bare Mo(110) slab, reaction Al(iBu)3 → C12H26Al* + H* (by C-H scission; Al(iBu)3 = triisobutylaluminium), 1.54 nm² supercell, gas pressure 10 Pa by transition-state theory on r2SCAN+rVV10 (remark: this method missed its lab check on sticking probabilities; a lower path may exist; with estimated vibrations) -> activation energy of the reaction from the adsorbed state, from the local Arrhenius slope at 250 °C 0.43 eV, log10(A / s⁻¹) for the reaction from the adsorbed state at 250 °C 13.2, lg(k/s⁻¹) for the reaction starting from the adsorbed state, 250 °C 9.1, log10(k_rev/s⁻¹) at 250 °C 4.4, base-10 logarithm of the reactive sticking coefficient, 250 °C 0.0
amorphous Si3N4 surface with 4.3 NH2 nm⁻² and 4.3 NH nm⁻², reaction N-H* + Ru(EtCp)2 → N-Ru(EtCp)* + EtCpH (Ru(EtCp)2 = bis(ethylcyclopentadienyl)ruthenium) at a full inhibitor layer of 1,2,4-triazole (bound by triazole + NH2* → C2H2N3* + NH3; 3.4 per nm²), less one molecule per cell,, 1.16 nm² supercell, gas pressure 10 Pa by transition-state theory on optB88-vdW//r2SCAN+rVV10 (remark: not checked against measurements; its edge-sharing tetrahedra may be unusually reactive; one patch of a glass that a learned potential made; the slab has a lower form; with estimated vibrations) -> activation energy of the reaction from the adsorbed state, from the local Arrhenius slope at 250 °C 2.96 eV, lg(k/s⁻¹) for the reaction starting from the adsorbed state, 250 °C -15.6, log10(k_rev/s⁻¹) at 250 °C 5.3, Ea for desorption of the gaseous product (Arrhenius, 250 °C) 0.75 eV, log10 k_des (k_des in s⁻¹) for the gaseous product at 250 °C 11.2, base-10 logarithm of the reactive sticking coefficient, 250 °C -21.8
bare Ru(0001) slab, reaction Ru(PhEt)(Et-chd) → Ru(PhEt)* + Et-chd* (Ru(PhEt)(Et-chd) = (1-ethyl-1,4-cyclohexadiene)(ethylbenzene)ruthenium) at a full inhibitor layer of bis(dimethylamino)dimethylsilane (bound by SiMe2(NMe2)2 → SiC6H17N2* + ½ H2; 1.9 per nm²), less one molecule per cell,, 1.57 nm² supercell, gas pressure 10 Pa by transition-state theory on rev-vdW-DF2//r2SCAN+rVV10 (remark: not checked against measurements; with estimated vibrations) -> activation energy of the reaction from the adsorbed state, from the local Arrhenius slope at 250 °C 0.88 eV, lg(k/s⁻¹) for the reaction starting from the adsorbed state, 250 °C 4.6, log10(forward TOF / s⁻¹) at 250 °C, without the back reaction 3.6
amorphous SiO2 surface with an OH density of 4.1 nm⁻², reaction O-H* + MoOCl4 → O-MoOCl3* + HCl, 1.45 nm² supercell, gas pressure 10 Pa by transition-state theory on HSE06-D3(BJ)//r2SCAN+rVV10 (remark: r2SCAN+rVV10 missed its lab check on sticking probabilities; one patch of a glass that a learned potential made; the slab has a lower form) -> activation energy of the reaction from the adsorbed state, from the local Arrhenius slope at 250 °C 0.44 eV, lg(k/s⁻¹) for the reaction starting from the adsorbed state, 250 °C 8.0, log10(k_rev/s⁻¹) at 250 °C 11.6, base-10 logarithm of the reactive sticking coefficient, 250 °C -1.1
amorphous Al2O3 surface with an OH density of 7.2 nm⁻², reaction O-H* + MoO2Br2 → O-MoO2Br* + HBr at a full inhibitor layer of acetylacetone (enol) (bound by Hacac + OH* → C5H7O2* + H2O; 3.6 per nm²), less one molecule per cell,, 1.11 nm² supercell, gas pressure 10 Pa by transition-state theory on optB88-vdW//r2SCAN+rVV10 (remark: not checked against measurements; an unconfirmed saddle; one patch of a glass that a learned potential made; the slab has a lower form; with estimated vibrations) -> activation energy of the reaction from the adsorbed state, from the local Arrhenius slope at 400 °C 0.49 eV, lg(k/s⁻¹) for the reaction starting from the adsorbed state, 400 °C 9.5, log10(k_rev/s⁻¹) at 400 °C 11.2, base-10 logarithm of the reactive sticking coefficient, 400 °C -0.8
bare W(110) slab, reaction benzotriazole → C6H5N3* (with its ring open), 1.13 nm² supercell, gas pressure 10 Pa by transition-state theory on optB88-vdW//r2SCAN+rVV10 (remark: r2SCAN+rVV10 missed its lab check on sticking probabilities) -> activation energy of the reaction from the adsorbed state, from the local Arrhenius slope at 250 °C 0.03 eV, lg(k/s⁻¹) for the reaction starting from the adsorbed state, 250 °C 13.0, log10(k_rev/s⁻¹) at 250 °C 3.1, base-10 logarithm of the reactive sticking coefficient, 250 °C 0.0
bare Cu(111) slab, reaction Ru(EtCp)2 → Ru(EtCp)* + EtCp* (Ru(EtCp)2 = bis(ethylcyclopentadienyl)ruthenium) at a full inhibitor layer of benzenethiol (bound by PhSH → C6H5S* + ½ H2; 5.4 per nm²), 1.48 nm² supercell, gas pressure 10 Pa by transition-state theory on r2SCAN+rVV10 (remark: not checked against measurements; a surface atom is drawn up, over an unknown barrier; from a constrained structure, not a true saddle; with estimated vibrations) -> activation energy of the reaction from the adsorbed state, from the local Arrhenius slope at 250 °C 3.97 eV, log10(A / s⁻¹) for the reaction from the adsorbed state at 250 °C 13.9, lg(k/s⁻¹) for the reaction starting from the adsorbed state, 250 °C -24.4, base-10 logarithm of the reactive sticking coefficient, 250 °C -37.8
amorphous TiO2 surface with an OH density of 4.1 nm⁻², reaction O-H* + Ti(NMe2)4 → O-Ti(NMe2)3* + HNMe2 (Ti(NMe2)4 = tetrakis(dimethylamido)titanium) at a full inhibitor layer of bis(dimethylamino)dimethylsilane (bound by SiMe2(NMe2)2 + H* → SiC4H12N* + C2H7N; 2.0 per nm²), less one molecule per cell,, 1.46 nm² supercell, gas pressure 10 Pa by transition-state theory on optB88-vdW//r2SCAN+rVV10 (remark: not checked against measurements; an unconfirmed saddle; one patch of a glass that a learned potential made; with estimated vibrations) -> activation energy of the reaction from the adsorbed state, from the local Arrhenius slope at 250 °C 0.70 eV, lg(k/s⁻¹) for the reaction starting from the adsorbed state, 250 °C 6.4, log10(k_rev/s⁻¹) at 250 °C 3.1, base-10 logarithm of the reactive sticking coefficient, 250 °C -3.3